Q: What does DFT-HSE06 give for ZnAl2Se4 (I-42m)?
A: The lowest optical phonon at the zone centre (negative if imaginary) is 91.02 cm⁻¹.

Q: What does DFT-HSE06 give for Hg3Cd3S2Se4 (P-3m1) (same cell size and shape as Cd3Sn3S2Se4)?
A: The density of states within about 0.4 eV of the Fermi level is 0.271 states/eV per atom.

Task: estimate the rMS-RPBEl result for gamma-titanium monoaluminide (P4/mmm).
Answer: density of states within about 0.2 eV of the Fermi level 0.834 states/eV per atom and mean Fermi velocity 3.909 10⁵ m/s

Q: What does r2SCAN-L give for TaLaBa2O6 (R-3) (+2.4% uniaxial deformation along [1-100], cell otherwise fixed)?
A: The uniaxial stress, positive in tension is 4.617 GPa.